Ta2C (space group #164), bound B–vacancy pair, with the vacancy on the Ta site,, B next to 1 C and 4 Ta; r2SCAN; shortest B-C distance 1.92 Å; shortest B-Ta distance 2.30 Å; distance of B from the nearest ideal Ta site (a vacated one) 1.41 Å